Calculated properties

Crystal & Space group & Case & Functional & Remark & Result \\
\hline
Zr4ZnGa & P4/mcc & (101) surface, 4.1 Å film & HSE06 & - & electron work function 3.65 eV \\
(100)-oriented Fe4Pd4Ni5 surface & I4/m, no. 87 & 9.4 Å thin film & EAM (force field) & - & surface formation energy 1.74 J m⁻² \\
KHfO3 & C2/m, no. 12 & - & r2SCAN+rVV10 & doubtful: it includes the strain energy of another functional's geometry & E_f -2.90 eV per atom \\
LaScMn6Rh6P8 & P-6m2 & - & PBEsol+DMFT & - & maximum dynamically screened moment of a d shell in the paramagnetic state 0.933 μ_B; maximum instantaneous local moment of a d shell 2.137 μ_B; quasiparticle mass renormalisation 2.025 \\